Crystal	Case	Functional	Remark	Result
F-doped amorphous In-Zn-O (one F_O, In:Zn = 1:5)	replacing O that was bonded to Zn at 1.95, 1.96, 1.96 and 2.01 Å, Fermi energy at the conduction band edge, with respect to ½F2 and ½O2	HISS	a learned potential made the glass; not checked against measurements; one site in one model	energy required to form the defect in charge state +1 -0.55 eV
(11-23) twin GB in TaN (WC prototype)	-	LDA + Landauer transport	the same calculation in r2SCAN missed its lab check on pure metals' clean boundaries; sensitive to the cell, as the crystal has few channels; its magnetic state is unsure	spin-resolved specific resistance (spin up) 53.1 fΩ m²; spin-resolved specific resistance (spin down) 53.1 fΩ m²